Compound & Space group & Case & Functional & Result \\
\hline
SnCdSe2 & P63mc & - & TASK & calculated smallest direct gap 2.074 eV \\
Pb$_{4}$SSe$_{2}$Te & R3m & at 4 GPa & mBEEF & volume 27.8 Å³ per atom \\
Os$_{3}$As$_{2}$ & P-3m1 & - & SevenNet-0 (machine-learned potential) & lowest optical phonon at the zone centre (negative if imaginary) -46.25 cm⁻¹ \\
V2Sn & I4/mmm & at 9 GPa & rVV10 & volume 15.4 Å³ per atom \\